formula & symmetry & case & theory & remark & result \\
\hline
BiF3 & Pnma & - & HSE & - & calculated smallest valence-to-conduction band gap at the same k-point 5.956 eV \\
AuCd3P6 & P-1 & - & GGA-PBEsol & - & calculated density 5.929 g/cm³; ⟨dNN⟩ 2.347 Å; lattice constant a 5.005 Å; unit cell dimension b 5.695 Å; unit cell dimension c 8.003 Å; mean Au–neighbor distance (2 nearest neighbors) 2.365 Å \\
Hf2S2SeTe & P3m1 & Bi_Te, 1/4 substitution & r²SCAN & doubtful & density of states N(E) averaged over approximately EF ± 0.4 eV 0.215 states/eV per atom \\
ordered In0.5Al0.5Sb & R3m & S_Sb (next to 3 Al and 1 In), 1/14 substitution & GGA-PBEsol & - & lattice constant a 4.453 Å; unit cell dimension c 21.95 Å; doped-site bond distance d_avg, averaged over the 4 nearest neighbours 2.577 Å; change in average atomic volume -1.406 % \\